Hf<sub>2</sub>Zr<sub>2</sub>Se<sub>3</sub>S<sub>5</sub>, 2D sheet, strained -1.5% along both in-plane axes by GGA-PBE => mean electron mass 0.36 m_e
LaLuAl<sub>2</sub>O<sub>6</sub> (R32, #155), (0001) biaxial strain, ε<sub>∥</sub> = +3%, ε<sub>⊥</sub> = 0 by GGA-PBE (remark: doubtful) => mean electron mass 0.46 m_e
tetragonal YLuAl2O6 (#121) by r²SCAN => mean electron mass 0.72 m_e
In2Al2P3As (R3m) by GGA-PBE => mean electron mass 0.10 m_e
ordered In<sub>0.25</sub>Al<sub>0.75</sub>N (Cm, #8), uniaxially strained by -1.5% along [010] by r²SCAN => mean electron mass 0.26 m_e
Al<sub>3</sub>B<sub>3</sub>N<sub>5</sub>As (Amm2, #38) by GGA-PBEsol => mean electron mass 0.39 m_e
Na2CO3 (P63/mmc), +4.5% biaxial strain in the (0001) plane by GGA-PBE => mean electron mass 0.60 m_e
Cu<sub>2</sub>ScGaO<sub>4</sub> (P-3m1, #164) by GGA-PBE => mean electron mass 0.47 m_e
AgCuBr<sub>2</sub> (R3m, #160), uniaxially strained by +1.5% along [0001] by revPBE => mean electron mass 0.21 m_e
gallium niobate (GaNbO<sub>4</sub>) (Pmc2<sub>1</sub>, #26), under +1.5% shear between [100] and [010] by GGA-PBE (remark: doubtful) => mean electron mass 2.32 m_e
LiBeAs (P4/nmm, #129) by LDA => mean electron mass 0.31 m_e
ordered Sn<sub>0.5</sub>Si<sub>0.5</sub>O<sub>2</sub> (Pmma, #51), under 1.5 GPa pressure by r²SCAN => mean electron mass 0.56 m_e
Cd<sub>2</sub>MnSeTe<sub>2</sub> (Imm2, #44), (001) biaxial strain, ε<sub>∥</sub> = -3%, ε<sub>⊥</sub> = 0 by GGA-PBEsol (remark: doubtful: the gap is so narrow that the bands may be inverted) => mean electron mass 0.23 m_e
scandium tantalate (ScTaO<sub>4</sub>) (P-4m2, #115), constrained to the VTaO<sub>4</sub> lattice by PW91 (remark: doubtful) => mean electron mass 0.65 m_e
ordered Sc<sub>0.5</sub>In<sub>0.5</sub>N (Pmm2, #25) by GGA-PBEsol => mean electron mass 0.30 m_e
glaserite K<sub>3</sub>NaS<sub>2</sub>O<sub>8</sub>, (10-10) biaxial strain, ε<sub>∥</sub> = +2.4%, ε<sub>⊥</sub> = 0 by GGA-PBEsol => mean electron mass 0.51 m_e
ordered Ge<sub>0.3</sub>Si<sub>0.7</sub> (Imm2, #44), (001) biaxial strain, ε<sub>∥</sub> = +3%, ε<sub>⊥</sub> = 0 by r²SCAN => mean electron mass 0.27 m_e
GaSc6InN8 (C2/m) by WC => mean electron mass 0.28 m_e
Sn<sub>3</sub>Ge<sub>3</sub>Si<sub>6</sub>N<sub>16</sub> (P1, #1) by r²SCAN => mean electron mass 0.34 m_e
lead titanate (PbTiO<sub>3</sub>) (Amm2, #38), constrained to the PbZrO<sub>3</sub> lattice by GLLB-SC => mean electron mass 1.65 m_e
ordered Zr<sub>0.5</sub>Ti<sub>0.5</sub>O<sub>2</sub> (Pmmm, #47), uniaxially strained by +1% along [001] by GGA-PBE (remark: doubtful) => mean electron mass 1.09 m_e
MgPbO2 (P4mm) by r²SCAN => mean electron mass 0.41 m_e
Ca6GaN5 (P63/mcm) by r²SCAN+D3(BJ) => mean electron mass 0.38 m_e
PbCdS2 (P3m1) by GLLB-SC => mean electron mass 0.47 m_e
ordered W<sub>0.25</sub>Mo<sub>0.75</sub>Te<sub>2</sub> (P-6m2, #187), uniaxially strained by +2% along [1-100] by r²SCAN+rVV10 (remark: doubtful) => mean electron mass 0.58 m_e
Sr<sub>2</sub>HgB<sub>2</sub>O<sub>6</sub> (R-3m, #166), -3% isotropic strain within the (0001) plane by r²SCAN => mean electron mass 0.38 m_e
Sr8Sb4OH2 (I4/mmm) by GGA-PBEsol (remark: doubtful) => mean electron mass 0.20 m_e
ordered Mg<sub>0.75</sub>Cd<sub>0.25</sub>O (Pm-3m, #221), -2% isotropic strain within the (001) plane by GGA-PBEsol => mean electron mass 0.26 m_e
TiPtS4 (P2/m) by PBE+D3(BJ) (remark: doubtful: the gap is so narrow that the bands may be inverted) => mean electron mass 0.41 m_e
MgZnW<sub>2</sub>O<sub>8</sub> (P2, #3), (001) biaxial strain, ε<sub>∥</sub> = +2%, ε<sub>⊥</sub> = 0 by GGA-PBE => mean electron mass 1.59 m_e
Ga2AlN3 (P63mc), +2.25% shear strain between [0001] and [11-20] by PBE+D4 => mean electron mass 0.22 m_e
ordered CdTe<sub>0.25</sub>S<sub>0.75</sub> (P-43m, #215), +2.4% [111] uniaxial strain, lateral dimensions fixed by GGA-PBEsol => mean electron mass 0.08 m_e